Calculated properties

* trigonal titanium yttrium aluminum oxide TiYAl₂O₆ in P3̄m1: PW91 spin polarisation near the Fermi level 100 %, largest spin moment on one atom 0.837 μB
* TiW3 in C2/m, -2% uniaxial strain along [010]: PET-OMat-S (machine-learned potential) energy relative to the unstrained cell 4.427 meV/atom, uniaxial stress, positive in tension -4.419 GPa
* rhombohedral indium gallium aluminum phosphide InGa₄AlP₆ in R3: GFN1-xTB (tight binding) volume 22.7 Å³/atom
* Bi₂Se₂Te, nanosheet: LDA (VWN) theoretical band gap 0.81 eV
* trigonal W₄S₃Se₅ in P3m1, biaxially strained by +1% in the (0001) plane: GFN1-xTB (tight binding) energy relative to the unstrained cell 2.404 meV/atom, mean in-plane stress, positive in tension 2.084 GPa
* monoclinic ruthenium nickel silicide Ru₃NiSi₄ in Pm, biaxially strained by -3.6% in the (100) plane: DFT (PBEsol) lattice constant a 5.818 Å, lattice constant b 2.847 Å, lattice constant c 6.012 Å, density 7.909 g/cm³, mean distance to the nearest neighbour 2.364 Å, shortest distance from Ru to its first shell of neighbours 2.377 Å
* 3C-aluminum nitride, biaxially strained by +1.5% in the (111) plane: DFT (PBE) theoretical band gap 3.19 eV; vs measured: unstrained AlN (zinc blende, F-43m): band gap 5.34 eV (indirect)
* orthorhombic lithium tetrafluoroborate in Cmcm: hybrid DFT (HSE06) theoretical band gap 10.90 eV
* BiAsS₃, nanosheet: PBE+D3(BJ) electron affinity 4.45 eV
* Na3As-type lithium phosphide, biaxially strained by +1% in the (112̄0) plane: DFT (PBE) (remark: without LO-TO splitting) highest zone-center phonon frequency 469 cm-1
* hexagonal tantalum lead sulfide TaPbS₂ in P6₃/mmc: DFT (PBE) volume 22.4 Å³/atom
* trigonal WMoSe₂Te₂ in P3m1, P = 0.5 GPa: HSE06@PBE theoretical smallest direct gap 1.783 eV